With HSE, we obtain for Ba₂H₃Br in P-3m1, trigonal a calculated widest band gap in the vicinity of the Fermi level of 3.054 eV and a calculated HOMO-LUMO energy gap ΔEHL of 3.054 eV.

With HSE, we obtain for B3 ZnO a calculated widest band gap in the vicinity of the Fermi level of 2.385 eV and a calculated HOMO-LUMO energy gap ΔEHL of 2.385 eV. When ZnO (F-43m) is measured, the band gap is 3.27 eV (zinc blende).

Calculations on a neutral vacancy on the sulfur sublattice (VS) (next to 6 Pb) in MgPb₃S₄ in R-3m, rhombohedral (32-atom simulation cell) with r²SCAN0 yield a calculated widest band gap in the vicinity of the Fermi level of 1.446 eV and a calculated HOMO-LUMO energy gap ΔEHL of 1.446 eV.

Calculations on Cu substituting for Pd in PbPdF4 in I4/mcm (1 in 4) with DD-RSH-CAM yield a calculated widest band gap in the vicinity of the Fermi level of 5.667 eV, a calculated HOMO-LUMO energy gap ΔEHL of 5.667 eV, a net magnetic moment of the simulation cell (spin only) of 1 μB and a maximum spin magnetic moment on a single atom of 0.914 μB.